First-principles data

crystal	symmetry	measured	functional	remark	result
KSrBi	P4/nmm	-	DFT-HSE06	-	calculated electronic band gap 1.23 eV
NaPH2S4	Fdd2	-	r2SCAN+rVV10	-	mass density 1.97 g/cm3; decomposition energy (negative if stable) 25 meV atom⁻¹; cohesive energy 3.18 eV per atom
SrPt	#194	-	HSE06 with spin-orbit coupling	-	SOC-included electronic gap at the HSE06 level 0.00 eV; E$_{inv}$ (HSE06, negative for inverted bands) -1.86 eV; HSE06 topological band gap 0.00 eV
PdTe$_{5}$Se$_{3}$	#156	-	r2SCAN+rVV10	-	mass density 6.67 g/cm3; decomposition energy (negative if stable) 30 meV atom⁻¹; cohesive energy 2.88 eV per atom; electronic DOS g(E$_{F}$) 0.04 per eV per atom
Na$_{2}$SO$_{4}$ (sodium sulfate)	#5	-	DFT-HSE06	-	calculated electronic band gap 6.73 eV
Na$_{2}$NiF$_{5}$	#83	-	r2SCAN+U	-	average volume per atom 13.9 Å^3/atom
1H-CaAlSi	#187	-	linear response in r2SCAN	-	r2SCAN electron-phonon coupling strength 0.86
LaCuAsI	#164	-	DFT-HSE06	-	calculated electronic band gap 1.41 eV
AsCl5	Pmmn	-	r2SCAN with independent particles and HSE06's gap, where absorption reaches 1 per μm	0.58 eV above the gap	photon energy at which the absorption coefficient reaches 1 μm⁻¹ 3.33 eV
Hf$_{3}$HgN	#63	-	r2SCAN+rVV10	-	signed spin polarisation of the current (majority +, minority −) 0.0 %; root-mean-square Fermi speed ⟨v_F²⟩^(1/2) 4.25 10⁵ m/s; minimum plasma energy ħω_p over all directions 2.47 eV; ρ$_{0λ}$ 16.0 10⁻¹⁶ Ω m²; ρλ along the best axis 9.1 10⁻¹⁶ Ω m²; ρλ figure of merit along the least favorable axis 34.9 10⁻¹⁶ Ω m²
rhombohedral germanium selenide	#160	GeSe (Pnma): cohesive energy 642 kJ/mol (heats of formation); GeSe (orthorhombic, Pnma): density 5.56 g/cm³	r2SCAN+rVV10	-	mass density 5.49 g/cm3; cohesive energy 3.57 eV per atom
Na$_{3}$YF$_{6}$ (sodium hexafluoroyttrate)	#225	-	DFT-HSE06	-	calculated electronic band gap 7.34 eV
Pa2CO2	P-3m1	-	DFT-r2SCAN	-	mass density 11.43 g/cm3; decomposition energy (negative if stable) 57 meV atom⁻¹; cohesive energy 7.68 eV per atom; electronic DOS g(E$_{F}$) 0.46 per eV per atom
BeSn(BO$_{3}$)F	#143	-	r2SCAN+rVV10	-	calculated electronic band gap 3.73 eV
RbVO$_{2}$F$_{2}$	#38	-	DFT-r2SCAN	-	average volume per atom 14.9 Å^3/atom
ZrMoO$_{2}$Cl$_{4}$	#12	-	r2SCAN+D4	-	magnetic moment per atom 0.00 μ_B/atom